- gaseous BH2Me⁺, doublet, cation of: methylborane: ωB97X-D3(BJ) max Hirshfeld ρ_spin (one lone H on the central B) 0.18, Hirshfeld spin on the Me ligand 0.54
- gaseous BH2(vinyl)⁺, doublet, cation of: vinylborane: ωB97X-D3(BJ) max Hirshfeld ρ_spin (one lone H on the central B) 0.06, spin population on the CH=CH2 group (Hirshfeld) 0.86
- gaseous BH2(OH)⁺, doublet, cation of: hydroxyborane: ωB97X-D3(BJ) max Hirshfeld ρ_spin (one lone H on the central B) 0.29, Hirshfeld spin population on the hydroxo ligand 0.20